Calculated properties

formula, case, theory, remark, result
amorphous SiO₂ surface with an OH density of 4.1 nm⁻², "reaction O-H* + SiMe3(NEt2) → O-SiMe2(NEt2)* + CH4 (first ligand exchange), 1.45 nm² cell", r2SCAN+rVV10, not checked against measurements; one patch of a glass that a learned potential made, "adsorption energy before reaction (negative if bound) -1.06 eV; energy of the separated products relative to the separated reactants -1.77 eV; energy of the separated products relative to the separated reactants, at the best site found -2.13 eV; reaction energy ΔE, separated reactants → adsorbed products (before desorption) -1.97 eV; E_des (product) 0.21 eV"
otherwise H-covered Si(111), "reaction SiHCl3(g) → SiHCl2* + Cl* (dissociative adsorption) at two neighbouring top atoms (bare Si and bare Si), 1.15 nm² cell", HSE06-D3(BJ)//r2SCAN+rVV10, not checked against measurements, adsorption energy before reaction (negative if bound) -0.52 eV; product energy referenced to the separated reactants -2.80 eV